First-principles data

## In3Al3B2N8 (space group Cmm2), neutral N vacancy (site 4 of 4), 32-atom cell, from the pure elements
SevenNet-0 (machine-learned potential) results
formation energy: 1.63 eV

## MgMnBi2S4Cl2 (space group C2/m)
PET-OMat-S (machine-learned potential) results
remark: not the ground state; without LO-TO splitting
highest phonon wavenumber at q = 0 (without LO–TO splitting): 310 cm-1

## MoSi2-type PdTi2, Sc incorporated on the Ti sublattice, 1 of 18 replaced
HSE results
DOS within ~0.4 eV of EF: 0.523 states/eV per atom

## CaIn5O8 (space group F-43m), neutral O vacancy (next to 1 Ca and 3 In), 56-atom cell, from the pure elements
GGA-PBEsol results
remark: doubtful
formation energy: 4.41 eV